Calculated properties

Q: What does hybrid DFT (HSE06) give for the nitrogen vacancy paired with a gallium dopant on an aluminum site (V_N–Ga_Al) in AlN (charge +2, spin 1/2, about Cs symmetry, nucleus: Al with 4 N at 1.87 to 1.92 Å, 6.35 Å from the atom with the most spin, mean of 2 alike) (remark: rough, as it's sensitive to the k-mesh; the isotropic part lacks core polarization)?
A: The smallest-magnitude principal value of the ²⁷Al hyperfine tensor is 8.09 MHz, the intermediate-magnitude principal value of the ²⁷Al hyperfine tensor is 8.27 MHz and the principal ²⁷Al hyperfine coupling of largest magnitude is 9.55 MHz.